Calculated properties

Q: What does SevenNet-l3i5 (machine-learned potential) give for Pt4NiAl5 in P3m1?
A: The bulk modulus K is 136 GPa.

In experiments on Sn3N4 (γ, spinel, Fd-3m), the bulk modulus is 149 GPa (equation of state).
Q: What does PBEsol+D3 give for Sn3N4 in I-43d?
A: The bulk modulus K is 78 GPa.

Experimentally, unstrained TiO2 (tetragonal) has a bulk modulus of 215 GPa (single crystal, adiabatic, ultrasonic).
Task: estimate the PBEsol result for titanium dioxide in Fm3̄m (lattice fixed to that of ZrO₂).
Answer: bulk modulus K 132 GPa

Measurements on Sr (Fm-3m) find a bulk modulus of 11.61 GPa.
Q: What does optB88-vdW give for bcc strontium?
A: The bulk modulus K is 12 GPa.

Task: estimate the EAM (force field) result for Al₂Co in P3̄m1 (remark: doubtful: it relaxed to a cell whose proportions differ from the given one's by over 8%).
Answer: bulk modulus K 94 GPa

Q: What does SevenNet-l3i5 (machine-learned potential) give for Au7Cu3 in C2?
A: The bulk modulus K is 134 GPa.

Q: What does PBEsol give for In₃HfN₄ in Pm3̄m?
A: The bulk modulus K is 186 GPa.

Task: estimate the MACE-MPA-0 (machine-learned potential) result for Hg₉Ni₂K in P6/mmm.
Answer: bulk modulus K 28 GPa

Q: What does PBEsol give for rock-salt HfB in Fm-3m?
A: The bulk modulus K is 182 GPa.

Q: What does SevenNet-0 (machine-learned potential) give for PbSi2N4 in I-42d?
A: The bulk modulus K is 151 GPa.

Experiment gives CdS (hexagonal, P63mc) a bulk modulus of 59 GPa (polycrystal, 293 K).
Q: What does PBE give for hawleyite (cadmium sulphide)?
A: The bulk modulus K is 54 GPa.

Q: What does PBEsol give for MoTi in Cmmm?
A: The bulk modulus K is 190 GPa.

Task: estimate the PET-OMat-S+D3(BJ) (machine-learned potential) result for ordered AlP₀.₈As₀.₂ in I4̄.
Answer: bulk modulus K 85 GPa

Q: What does PBE give for Li3Sb in Fm-3m?
A: The bulk modulus K is 33 GPa.

Q: What does PBE give for Si₃As₄ in P4̄3m?
A: The bulk modulus K is 58 GPa.

Task: estimate the SevenNet-l3i5 (machine-learned potential) result for Ag2PbGeO4 in P-3m1.
Answer: bulk modulus K 95 GPa